Calculated properties

Q: What does r²SCAN give for intermetallic Sc₂MnPd [P4/mmm]?
A: The density of electronic states at ε_F is 0.81 per eV per atom.

Task: estimate the r²SCAN result for yttrium iridium silicide (Y₂Ir₁₂Si₇) [P-3].
Answer: interband part of Im ε(ω) at a photon energy of 3 eV 17 and interband part of Im ε(ω) at a photon energy of 5 eV 9.1

Task: estimate the r²SCAN result for intermetallic Sc₂ZrCu₃Al₃ [Amm2].
Answer: per-atom electron population of the occupied Al(3p) states 2.7 and normalized first moment of the occupied Al 3p projected density of states about E_F -2.82 eV

Task: estimate the r²SCAN result for lanthanum palladium gallium germanide (La₂Pd₃Ga₄Ge) [P-4m2].
Answer: C_abs/V of a small sphere in water (400–700 nm) 21 μm²/μm³ and C_abs/V of a small sphere in water (700–1350 nm) 5.3 μm²/μm³

Task: estimate the r²SCAN+rVV10 result for calcium lanthanum antimonide (CaLa₂Sb₂) [P4/mbm].
Answer: per-atom electron population of the occupied Sb(5p) states 3.9 and normalized first moment of the occupied Sb 5p projected density of states about E_F -2.47 eV

Task: estimate the r²SCAN result for niobium gallium germanide (Nb₂Ga₃Ge) [C2/m].
Answer: per-atom electron population of the occupied Ge(4s) states 1.2, normalized first moment of the occupied Ge 4s projected density of states about E_F -9.28 eV, per-atom electron population of the occupied Ge(4p) states 2.7 and normalized first moment of the occupied Ge 4p projected density of states about E_F -3.57 eV

Task: estimate the r²SCAN result for AgGa₅Se₄S₄ [P-42m].
Answer: magnitude of e²qQ/h at the S site 17.9 MHz and highest ν_NQR(S) 8.94 MHz

Task: estimate the r²SCAN result for intermetallic Rh₂Zn₁₁ [I-43m].
Answer: PDOS(E_F) of rhodium 4d orbitals per eV per atom of Rh 0.45 and PDOS(E_F) of zinc 3d orbitals per eV per atom of Zn 0.007

Task: estimate the HSE result for C₁₈H₂₄N₂O₄Pd [P-1].
Answer: theoretical VBM–CBM gap 4.2 eV

Task: estimate the r²SCAN result for yttrium scandium selenide (YSc₃Se₄) [Cmmm].
Answer: unscreened Drude plasma energy 5.64 eV, lowest-energy plasmon 2.57 eV, width Δ(ħω) of the transparency band above the plasmon 0.00 eV, plasmonic quality factor −ε_1/ε_2 at 633 nm 1.5, percentage of solar radiation absorbed by an opaque slab 36 % and daylight transmittance of a 10 nm film 77 %

Task: estimate the r²SCAN+rVV10 shifted to the HSE06 gap result for thallium silver zirconium selenide (TlAg₃ZrSe₄) [P-43m].
Answer: zero-frequency electronic refractive index 2.50, electronic contribution to the dielectric constant 6.27, refractive index n (λ = 589 nm) 2.72, reciprocal dispersive power 8.7, direct absorption onset at α = 1 μm⁻¹ 3.16 eV and theoretical onset energy in excess of the band gap E_g 0.59 eV

Q: What does r²SCAN give for intermetallic LuNiSn [Pnma]?
A: The free-carrier plasma frequency is 3.86 eV, the rms Fermi velocity ⟨v_F²⟩^(1/2) is 4.96 ×10⁵ m/s, the bulk resistivity × electron mean free path is 17.2 ×10⁻¹⁶ Ω m², the lowest free-carrier plasma energy is 3.44 eV, the largest principal plasma frequency is 4.55 eV and the resistivity × MFP along the best axis is 12.1 ×10⁻¹⁶ Ω m².